Computed values

hexagonal lithium phosphide (space group P6₃/mmc, hexagonal), +1% biaxial strain in the (11-20) plane / PBE (remark: without LO-TO splitting) / highest phonon wavenumber at q = 0 (without LO–TO splitting): 469 cm⁻¹
monoclinic HfTi₃Si₄ (space group P2₁/m, monoclinic), +1.5% biaxial strain in the (001) plane / PBE / density of states within about 0.4 eV of the Fermi energy: 0.419 states/eV per atom / E_strain: 5.820 meV atom⁻¹ / direction-averaged in-plane stress σ_ip (positive for tension): 4.291 GPa
orthorhombic ZrTiSi₄ (space group F222, orthorhombic), +1.2% uniaxial strain along [100] / PBE / unit cell dimension a: 5.030 Å / b-axis length: 8.501 Å / cell length c: 8.772 Å / density: 4.452 g/cc / avg. NN distance r_NN: 2.609 Å / minimum first-shell distance around Ti: 2.641 Å
trigonal WMoTe₄ (space group P3̄m1, trigonal), +0.75% biaxial strain in the (0001) plane / HSE06@PBE / calculated band gap: 1.08 eV